DFT results

r2SCAN meta-GGA predicts that CuGaSiSe$_{4}$ (space group I$\bar{4}$, No. 82) (T/K = 300) has a third-order force as a percentage of the second-order force for classical thermal displacements of 18, a percent of heat-carrying phonon scattering due to four-phonon processes of 10 and a percentage of κ$_{lat}$ carried by phonon coherences of 1.
r2SCAN meta-GGA gives Ba$_{6}$PtTi$_{5}$O$_{18}$ (space group P3m1, No. 156) (T/K = 600) a third-order force as a percentage of the second-order force for classical thermal displacements of 20, a percent of heat-carrying phonon scattering due to four-phonon processes of 22 and a percentage of κ$_{lat}$ carried by phonon coherences of 53.